TiN(111) with 1 ML O in the next-layer N positions and H on one third of the O, band of the antisymmetric Mo-O stretch of O bonded to Mo (one mode per cell) at the reacting site after the step O-H* + MoO2Cl2 → O-MoO2Cl* + HCl, computational cell 0.9 nm² in area by r²SCAN+rVV10 (remark: such values missed their lab check in r2SCAN+rVV10; an idealized termination; the product may have lower forms) -> harmonic frequency 952 cm^-1, ν̃_harm with H replaced by ²H 942 cm^-1
second transition state in the aqueous cleavage of the Si-Si bond of SiF3-Si(SiH3)2GeH3 (a cluster model of SiGe) by HF, 3 further explicit waters, etchant at 1 mol/L, associative path; at this point: Si-O forms by B3LYP-D4/C-PCM -> Si-Si bond distance (bond to the leaving group) 2.372 Å, magnitude of the unstable-mode frequency 58 cm^-1, silicon–oxygen separation along the forming bond 2.749 Å, ∠(forming bond, bond to LG) 85 deg
Pbcn Hf0.5Zr0.5O2 (111) slab in vacuum (2 cation layers), orientation given in the axes of a 4.9 × 5.7 × 5.2 Å cell, Hf planes alternating with Zr planes, both faces clean by r²SCAN+rVV10 (remark: not checked against measurements; it may have no barrier to the lower form; only metastable; the k-mesh can miss a band edge) -> EEA from the bulk CB edge on the high-vacuum-level side of the film 2.39 eV, E_vac − E_CBM(bulk) at the face with the lower vacuum level 2.17 eV
orthorhombic RhSi in Pnma, Li_Si, chemical potentials bounded by the elemental phases or spontaneous vacancy formation, competing compounds not considered by PBEsol on r²SCAN geometries (remark: not checked against measurements) -> dissolution energy of Li from bulk Li (Rh-rich) 0.01 eV, dissolution energy of Li from bulk Li (Si-rich) 1.78 eV
Ni, Va_Ni-Ga_Ni pair, lowest-energy state along the hop path by RPBE (remark: this method missed its lab check) -> P_min, lowest principal value of the elastic dipole tensor Pij (P > 0 for expansion) -2.3 eV, second-largest principal component of the elastic dipole tensor (positive if the defect expands the lattice) -1.5 eV, largest principal value of the elastic dipole tensor (positive for lattice expansion) -1.1 eV
interstitial O near the HfO2/GaN(0001) interface, 1.0 Å into the amorphous HfO2 from interface 1, the Ga face, (0001), of GaN against HfO2, bonded to 2 Ga + 1 N at charge +2, bonded to 1 Ga + 2 Hf at charge -2 by TASK (remark: one site in one model; one charge is only metastable; the defect moves or rebonds away from this site; its depth differs with its charge; the same calculation in HSE06 missed its lab check) -> ε(+1/0) − E_VBM, GaN -0.15 eV
zircon-type ZrSiO4, F_O, M_tot = 0 μ_B at q = +1, M_tot = 1 μ_B at q = 0 by HSE06 + one-dimensional multiphonon theory (remark: one charge is never the lowest (negative U); from an extrapolated curve; near or past the s-wave limit, so it only shows fast capture; such values missed their lab check badly, and real capture can be far faster) -> direct non-radiative multiphonon capture cross-section for electrons at 300 K, defect initially in charge state +1 2.7e-13 cm², direct non-radiative multiphonon capture cross-section for electrons at 150 K, defect initially in charge state +1 5.8e-13 cm², direct non-radiative multiphonon capture cross-section for electrons at 450 K, defect initially in charge state +1 1.6e-13 cm², electron capture coefficient Cn at 300 K by direct multiphonon capture, initial charge state +1 1.5e-06 cm³/s, activation energy of the electron capture cross-section near 300 K, charge state +1 -0.03 eV
single Re adatom on clean GaN(10-10) by HSE06//r²SCAN+rVV10 (remark: the same calculation in r2SCAN+rVV10 missed its lab check on barriers; the adatom is metastable, as it's lower once it enters or rearranges the surface; assumes that the spin changes freely along the path) -> minimum activation energy for surface diffusion by hopping 0.457 eV, hopping diffusion barrier E_hop along the next-easiest direction after the easiest 1.638 eV
amorphous In-Ga-O with In:Ga = 1:5, O atom (bonded to 1 In and 2 Ga; 3.05 Å from the defect) at an O vacancy holding one H (charge +1; as H on metal; the missing O was bonded to 3 Ga; nearest metals Ga at 1.7 Å, Ga at 2.1 Å, Ga at 2.2 Å, Ga at 3.4 Å and Ga at 3.6 Å) by r²SCAN (remark: not checked against measurements; a learned potential made the glass; the structure isn't a minimum in HSE06; without the cell's charged background, about 0.2 eV higher per unit of positive charge; with the core hole its sign may differ) -> initial-state ΔBE(O 1s) vs. the O mean in the defect-free film -0.07 eV, O 1s binding energy shift in the initial-state approximation, relative to the same atom without the defect 0.22 eV
a-HfO2 on monolayer WS2, Hf atom (bonded to 7 O at 2.01 to 2.39 Å; 2.9 Å from the defect's centre; 2.5 Å into the amorphous HfO2 from the interface) at interstitial H (charge +1; 0.5 Å into the amorphous HfO2 from the interface) in a stack by HSE06 ΔSCF on HSE06+D3(BJ) geometries (remark: atoms' shifts narrowly missed their lab check; one small model of the interface; the frozen core made Hf's shifts 21% too large in test molecules) -> EB − ⟨EB⟩ for Hf 4f (average taken inside the amorphous HfO2 without the defect) 0.47 eV
otherwise clean GaAs(001) c(4×4)α, reaction Cl* + H* → HCl(g) (recombinative desorption) at the two atoms of one dimer (Ga-Cl and As-H), mid-block dimer, 1.28 nm² periodic cell by transition-state theory on HSE06-D3(BJ)//r²SCAN+rVV10 (remark: r2SCAN+rVV10 missed its lab check on barriers) -> log10 of k in 1/s for the activated step at a temperature of 400 °C 4.8, log10 of k in 1/s for the activated step at a temperature of 550 °C 6.3, log10 of k in 1/s for the activated step at a temperature of 700 °C 7.3
aqueous-phase scission of the silicon–germanium bond in SiH2(GeH3)-GeH3 (a molecular model for SiGe) by the F⁻ ion, 6 additional explicit H₂O, etchant at 1 mol L⁻¹, associative reaction path by r²SCAN-D4/SMD//B3LYP-D4 (remark: this method missed its lab check; no saddle was found, so a constrained structure stands in for it) -> Gibbs free energy of TS2 (Si–Ge bond cleavage) relative to the separated reactants at 25 °C 76.3 kJ mol⁻¹, free energy of the Si–O bond-forming transition state TS3 relative to the isolated reactants at 25 °C 76.5 kJ mol⁻¹